Simulation summary

Li6NCl3 (space group P-3m1, no. 164), selenium dopant on a chlorine site (Se(Cl)) (site 1 of 2), 1 in 12; PBEsol (remark: doubtful: the moment doesn't fit the electron count, so bands are partly filled on this k-mesh); net spin magnetic moment per cell 0.556 μB; max. atomic spin moment m_s 0.105 μB
L12 MnPt3 (space group Pm-3m), Ir substituting for Pt, 8.33% Ir; r2SCAN (remark: doubtful: differences from other cells or methods may come from unequal k-meshes, smearings or other settings); net spin magnetic moment per cell 17.16 μB
antifluorite Mg2Ge, zirconium dopant on a magnesium site (Zr(Mg)), 1 in 16; LDA+SOC (remark: doubtful: the moment doesn't fit the electron count, so bands are partly filled on this k-mesh); net spin magnetic moment per cell 1.177 μB; max. atomic spin moment m_s 0.276 μB; largest magnitude of the atomic orbital moment μ_L 0.027 μB
HfCoAl2 (space group P4/mmm, no. 123), neutral cobalt interstitial (Co(i)), 32-atom cell; PBEsol (remark: doubtful); net spin magnetic moment per cell 2.947 μB
Ba3Ru2O7 (space group I4/mmm, no. 139), neutral barium vacancy (V(Ba)) (9-fold site), 24-atom cell; GAM (remark: doubtful); net spin magnetic moment per cell 10.72 μB
In7NP3As3 (space group Imm2, no. 44), neutral indium vacancy (V(In)) (site 6 of 7), 28-atom cell; PBEsol (remark: doubtful: the moment doesn't fit the electron count, so bands are partly filled on this k-mesh); net spin magnetic moment per cell 1.646 μB; max. atomic spin moment m_s 0.593 μB
Sr3Ca3As4P2 (space group P-62m, no. 189), germanium dopant on a phosphorus site (Ge(P)), 1 in 6; r2SCAN+D3(BJ)-ATM (remark: doubtful); net spin magnetic moment per cell 0.500 μB; max. atomic spin moment m_s 0.101 μB
thortveitite-type YPS, Mn replacing Y, 1 in 6; r2SCAN; net spin magnetic moment per cell 4 μB; max. atomic spin moment m_s 3.543 μB